Simulation summary

Formula & Space group & Functional & Wavelength (dip in reflectance) [nm] & Reflectance (dip in reflectance) [%] \\
\hline
BaGaSn$_{3}$ & I4mm, no. 107 & DFT (r2SCAN) & 720 & 58 \\
Ti$_{2}$Pd$_{2}$Pt & Cmcm, no. 63 & DFT (r2SCAN) & 740 & 45 \\
Ra$_{4}$Au & Pm$\bar{3}$m, no. 221 & DFT (r2SCAN) & 410 & 59 \\
cubic Laves phase NbCr$_{2}$ & - & DFT (r2SCAN) & 410 & 55 \\
La4Rh7Sb6 & Im-3m & DFT (r2SCAN) & 510 & 38 \\
Ca$_{2}$Ir$_{2}$In$_{3}$Al & Cm, no. 8 & DFT (r2SCAN) & 450 & 46 \\
ScHf3 & Pmm2 & DFT (r2SCAN) & 650 & 48 \\
TiAl$_{3}$C$_{3}$ & P6$_{3}$/mmc, no. 194 & DFT (r2SCAN) & 490 & 25 \\
K$_{2}$TlTe$_{2}$ & Ibam, no. 72 & r2SCAN+rVV10 & 530 & 19 \\
Y$_{2}$AuAl$_{6}$Si$_{4}$ & R$\bar{3}$m, no. 166 & DFT (r2SCAN) & 480 & 47 \\
YSc3Pd8Sn4 & R-3m & DFT (r2SCAN) & 460 & 33 \\
Sc$_{2}$MoRh$_{9}$ & P4/mmm, no. 123 & DFT (r2SCAN) & 470 & 59 \\
LaRhGa & Pnma & DFT (r2SCAN) & 720 & 49 \\
Tc$_{2}$N & P6$_{3}$/mmc, no. 194 & DFT (r2SCAN) & 740 & 53 \\
Sc$_{3}$Ni$_{2}$Ga & P4/mmm, no. 123 & DFT (r2SCAN) & 500 & 41 \\
SrZn6Ga4 & P-6m2 & DFT (r2SCAN) & 610 & 72 \\
MgFeRhPd & F$\bar{4}$3m, no. 216 & DFT (r2SCAN) & 490 & 52 \\
ScZrPTe & R3m & DFT (r2SCAN) & 580 & 37 \\
Ta$_{2}$Ni$_{7}$ & C2/m, no. 12 & DFT (r2SCAN) & 530 & 57 \\
YIr4Ge6 & I-42m & DFT (r2SCAN) & 430 & 43 \\
YV$_{2}$Ir$_{2}$ & I4/mmm, no. 139 & DFT (r2SCAN) & 440 & 39 \\
La8AsSe3S4 & R-3m & r2SCAN+rVV10 & 560 & 11 \\
ScHfNi$_{2}$Ga$_{4}$ & Amm2, no. 38 & DFT (r2SCAN) & 400 & 44 \\
Cs$_{3}$Ag$_{2}$Br$_{7}$ & I4/mmm, no. 139 & r2SCAN+rVV10 & 500 & 1 \\